r2SCAN predicts that LiMgCdIn in F4̄3m has a mass density of 5.30 g cm⁻³, a ΔE vs. competing phases of 55 meV/atom, a cohesive energy per atom of 1.88 eV per atom and a total DOS at the Fermi energy of 0.22 per eV per atom.

r2SCAN+rVV10 predicts that CuPt-ordered InAlP₂ has a mass density of 3.70 g cm⁻³, a ΔE vs. competing phases of 29 meV/atom and a cohesive energy per atom of 3.88 eV per atom.

r2SCAN+rVV10 predicts that Zr₂MoCd in P4/mmm has a mass density of 8.10 g cm⁻³, a ΔE vs. competing phases of 12 meV/atom, a cohesive energy per atom of 4.95 eV per atom and a total DOS at the Fermi energy of 0.80 per eV per atom.

r2SCAN gives SrRh₂P₄ in I4/mmm a mass density of 5.38 g cm⁻³ and a total DOS at the Fermi energy of 0.36 per eV per atom.

r2SCAN+rVV10 gives TlIF4 in Immm a mass density of 6.14 g cm⁻³, a ΔE vs. competing phases of 75 meV/atom and a cohesive energy per atom of 2.87 eV per atom.

In the lab, IrAl (Pm-3m) shows a density of 13.709 g/cm³ (X-ray). r2SCAN predicts that B2 IrAl has a mass density of 13.54 g cm⁻³, a ΔE vs. competing phases of -130 meV/atom and a total DOS at the Fermi energy of 0.19 per eV per atom.

r2SCAN predicts that GeSiO₄ in Cmmm has a mass density of 5.35 g cm⁻³ and a cohesive energy per atom of 5.64 eV per atom.

r2SCAN+rVV10 predicts that AlB₅P₆O₂₄ in P4̄ has a mass density of 2.23 g cm⁻³, a ΔE vs. competing phases of 48 meV/atom and a cohesive energy per atom of 6.00 eV per atom.